First-principles data

crystal & system & functional & remark & ⁷¹Ga NMR quadrupolar coupling parameter C_Q [MHz] \\
\hline
am-InGaZnO$_4$ & Ga atom (bonded to 5 O at 1.90 to 2.11 Å), sample 4, generated by quenching, no defect introduced & r2SCAN with semicore states & such values missed their lab check; a learned potential made the glass & -11.2 \\
am-Ga$_2$O$_3$ & Ga atom (bonded to 5 O; 3.55 Å from the defect) at an O vacancy (charge 0; the missing O was bonded to 3 Ga; nearest metals Ga at 1.6 Å, Ga at 1.6 Å, Ga at 1.9 Å, Ga at 3.4 Å and Ga at 3.5 Å) & HSE06 on r2SCAN geometries & such values missed their lab check; a learned potential made the glass & 17.3 \\